First-principles data

LDA predicts that Rh2PdSb [I4/mmm] has a mean atomic volume of 14.9 Å^3/atom.
r²SCAN predicts that cubic InMgBi [F-43m, No. 216] (3 GPa) has a mean atomic volume of 28.9 Å^3/atom.